First-principles data

compound; space group; functional; formation energy [eV/atom]
Hf(SO3)2; P21/c; r2SCAN; -2.04
K2Fe4O7; P-31m; PBE; -1.40
AgRuF6; R-3; r2SCAN; -1.83
Sc2SnTe; R-3m; PBE; -0.87
Sc2Zr2CuP4; P-6m2; r2SCAN; -1.42
NbIBr2Cl; P-1; r2SCAN; -1.06
MnFeO2; P4/mmm; r2SCAN+U; -1.68
Ba2PbTiO6; Amm2; HSE06; -2.44
Bi5Br9F6; P31m; PBE; -1.39
lithium tellurite (Li2TeO3); P-1; r2SCAN; -1.77
MnCr4VS8; P2/m; HSE06; -1.15
Na2SrCo(PO4)2; P21/c; r2SCAN+U; -2.60